Simulation summary

PBEsol gives HfO2: polar orthorhombic HfO2 with 1 F, 1 Si and 1 H added, and 1 Hf removed, in charge state +2, structure f274c6 an energy relative to the starting structure of -0.50 eV.